Q: What does LDA give for the aluminum indium gallium arsenide AlInGa6As8 in Pm, No. 6?
A: The directionally averaged hole effective mass (harmonic mean) is 0.080 m₀ and the alloy formation enthalpy from the R3m parent compounds InGa3As4 and AlGa3As4 is -1.382 meV atom⁻¹.

Task: estimate the SCAN result for CdBi2O6 in Pmn21 (remark: doubtful: the gap is so narrow that the bands may be inverted).
Answer: directionally averaged hole effective mass (harmonic mean) 2.497 m₀

Task: estimate the r2SCAN result for ZnIn2Te2Se2 in Fmm2, No. 42.
Answer: directionally averaged hole effective mass (harmonic mean) 0.259 m₀ and alloy formation enthalpy from the I-42m parent compounds ZnIn2Se4 and ZnIn2Te4 12.95 meV atom⁻¹

Q: What does GLLB-SC give for an isolated sheet of MoTeSe in C2/m, No. 12 (1 layer thick)?
A: The directionally averaged hole effective mass (harmonic mean) is 0.655 m₀.

Task: estimate the PBE result for BaPbSr2Ti4O12 in P4/mmm (remark: doubtful).
Answer: directionally averaged hole effective mass (harmonic mean) 1.290 m₀

Q: What does PBE give for Ca4F6BrCl in Pm, No. 6 (remark: doubtful)?
A: The directionally averaged hole effective mass (harmonic mean) is 1.481 m₀.

Q: What does PBEsol give for ordered AlP0.2As0.8 in I-4m2, No. 119?
A: The directionally averaged hole effective mass (harmonic mean) is 0.255 m₀, the G_Hill is 40.67 GPa, the Young's modulus E in the Hill approximation is 103.3 GPa, the elastic stiffness constant C11 is 137.8 GPa and the elastic stiffness constant C12 is 31.34 GPa.

Q: What does PBE+D3(BJ) give for Cs2AgBiI4Br2 in I4/mmm?
A: The directionally averaged hole effective mass (harmonic mean) is 0.357 m₀ and the Γ-point frequency of the computational cell's topmost phonon branch is 154.5 cm-1.

Q: What does PBE give for the lithium mercury iodide Li2HgI4 in P-42m, No. 111?
A: The directionally averaged hole effective mass (harmonic mean) is 0.744 m₀, the G_Hill is 4.75 GPa, the Young's modulus E in the Hill approximation is 12.33 GPa, the elastic stiffness constant C11 is 13.66 GPa, the elastic stiffness constant C12 is 6.80 GPa and the elastic stiffness constant C13 is 9.05 GPa.

Task: estimate the r2SCAN result for ordered ZnSe0.2Te0.8 in R3m, No. 160.
Answer: directionally averaged hole effective mass (harmonic mean) 0.247 m₀

Task: estimate the LDA result for an isolated sheet of Sn2SbS2I3 in Cmc21, No. 36 (1 layer thick).
Answer: directionally averaged hole effective mass (harmonic mean) 2.804 m₀

Q: What does PBEsol+D3 give for 4H-SnS2 in P63mc?
A: The directionally averaged hole effective mass (harmonic mean) is 0.672 m₀.

Q: What does PBEsol give for a sheet of PbS?
A: The directionally averaged hole effective mass (harmonic mean) is 0.154 m₀.

Task: estimate the PBE result for Zn5S2Se2Te in I-4m2, No. 119 (remark: doubtful).
Answer: directionally averaged hole effective mass (harmonic mean) 0.279 m₀

Task: estimate the rev-vdW-DF2 result for an isolated sheet of ordered Sb2Se1.5Te1.5 in P2/m, No. 10 (1 layer thick) (remark: doubtful: the gap is so narrow that the bands may be inverted).
Answer: directionally averaged hole effective mass (harmonic mean) 0.203 m₀

Task: estimate the PBE+D3(BJ) result for HfSn3Se3S5 in Cm, No. 8.
Answer: directionally averaged hole effective mass (harmonic mean) 0.438 m₀ and alloy formation enthalpy from the Cm parent compounds Sn4Se3S5 and Hf4Se3S5 35.40 meV atom⁻¹

Task: estimate the PBE+D3(BJ) result for WMoSSe3 in Cm.
Answer: directionally averaged hole effective mass (harmonic mean) 0.857 m₀

Task: estimate the PBE result for the strontium tin titanium oxide Sr2SnTiO6 in Fm-3m, No. 225 (remark: doubtful).
Answer: directionally averaged hole effective mass (harmonic mean) 1.146 m₀

Q: What does LDA give for Sc3Ga2Al3N8 in Pm (remark: doubtful)?
A: The directionally averaged hole effective mass (harmonic mean) is 4.260 m₀.

Q: What does rSCAN give for Ca4BiSbO in Cmcm, No. 63?
A: The directionally averaged hole effective mass (harmonic mean) is 0.255 m₀.

Q: What does TPSS give for HfSnSi2O8 in Fmm2, No. 42 (remark: doubtful)?
A: The directionally averaged hole effective mass (harmonic mean) is 2.387 m₀.

Task: estimate the r2SCAN result for CdHg2Zn2Te5 in Imm2.
Answer: directionally averaged hole effective mass (harmonic mean) 0.142 m₀ and alloy formation enthalpy from the Imm2 parent compounds Cd3Zn2Te5 and Hg3Zn2Te5 1.127 meV atom⁻¹

Task: estimate the LDA result for a sheet of Al5GaSe3S3 (remark: doubtful).
Answer: directionally averaged hole effective mass (harmonic mean) 2.895 m₀

Q: What does PBEsol give for the indium aluminum oxide InAlO3 in R32, No. 155 (remark: doubtful)?
A: The directionally averaged hole effective mass (harmonic mean) is 1.701 m₀.